According to r2SCAN+rVV10, Sr7SnP6 in Ibam, no. 72 has a hole effective mass along the c axis of 1.8 m_e, a hole eff. mass (a direction) of 1.9 m_e and a b-axis hole effective mass of 6.3 m_e.

According to r2SCAN meta-GGA, CoSnGe in F-43m, no. 216 has a K_0 of 120 GPa.

According to r2SCAN meta-GGA, CaZrPt2 in P4/mmm has a real permittivity ε′ at 633 nm of -3.7 and an Im(ε) at 633 nm of 12.

At the r2SCAN meta-GGA level, Ti2V4Zn3N3 in C2/c, no. 15 shows an average volume per atom of 11.8 Å3/atom.